First-principles data

* Ga$_{2}$CuMg$_{6}$ (P$\bar{6}$2m, hexagonal): r²SCAN cell length a 7.794 Å, c-axis length 3.225 Å
* Cs$_{2}$Te$_{3}$ (Cmc2$_{1}$, orthorhombic): r²SCAN cell length a 8.710 Å, unit-cell edge length b 12.34 Å, c-axis length 8.753 Å, theoretical density 4.577 g/cm³, mean nearest-neighbour (NN) spacing 3.222 Å, minimum atomic pair distance r$_{min}$ 2.797 Å
* Na3Cu3P2S8 (P1): r²SCAN cell length a 6.117 Å, unit-cell edge length b 6.229 Å, c-axis length 8.466 Å, theoretical density 2.979 g/cm³, mean nearest-neighbour (NN) spacing 2.221 Å, mean S–neighbor distance (2 nearest neighbors) 2.181 Å
* GaNi$_{3}$Ca$_{2}$Si$_{4}$ (P$\bar{4}$m2, tetragonal), strontium dopant on a calcium site (Sr$_{Ca}$), site fraction 1/8: r²SCAN cell length a 3.976 Å, c-axis length 9.907 Å, average distance from the impurity site to the 16 nearest atoms 3.137 Å, ΔV$_{atom}$/V$_{atom}$ 0.966 %
* FeB (Cmcm), Li substituting for Fe, 1 in 12: r²SCAN cell length a 2.905 Å, unit-cell edge length b 7.584 Å, c-axis length 2.916 Å, average distance from the impurity site to the 7 nearest atoms 2.192 Å, ΔV$_{atom}$/V$_{atom}$ -0.389 %
* monoclinic InVO4 (C2/m), Al substituting for In (site 1 of 2), 1 in 4: r²SCAN cell length a 10.29 Å, unit-cell edge length b 9.125 Å, c-axis length 6.949 Å, average distance from the impurity site to the 6 nearest atoms 1.995 Å, ΔV$_{atom}$/V$_{atom}$ -5.335 %
* Y5Ga4 (C2/m): r²SCAN cell length a 10.90 Å, unit-cell edge length b 4.419 Å, c-axis length 10.02 Å, theoretical density 5.386 g/cm³, mean nearest-neighbour (NN) spacing 2.833 Å, β angle of the conventional unit cell 112.4 °
* HgCd$_{2}$MgS$_{4}$ (I$\bar{4}$2m, tetragonal), silver dopant on a magnesium site (Ag$_{Mg}$), site fraction 1/4: r²SCAN cell length a 5.797 Å, c-axis length 11.82 Å, average distance from the impurity site to the 4 nearest atoms 2.500 Å, ΔV$_{atom}$/V$_{atom}$ 0.101 %
* InPd$_{6}$Mn (P4/mmm, tetragonal): r²SCAN cell length a 3.949 Å, c-axis length 7.895 Å
* YPt2In (P21/m): r²SCAN cell length a 5.680 Å, unit-cell edge length b 4.333 Å, c-axis length 6.985 Å, theoretical density 12.21 g/cm³, mean nearest-neighbour (NN) spacing 2.821 Å, β angle of the conventional unit cell 110.0 °
* W$_{3}$HfN$_{2}$ (P4mm, tetragonal), bismuth dopant on a tungsten site (Bi$_{W}$) (site 3 of 3), doped with 4.17% bismuth: r²SCAN cell length a 3.137 Å, c-axis length 7.827 Å, ΔV$_{atom}$/V$_{atom}$ 2.121 %
* CuYSi (P6$_{3}$/mmc, hexagonal), germanium dopant on a silicon site (Ge$_{Si}$), site fraction 1/8: r²SCAN cell length a 4.107 Å, c-axis length 7.672 Å, average distance from the impurity site to the 3 nearest atoms 2.415 Å, ΔV$_{atom}$/V$_{atom}$ 0.330 %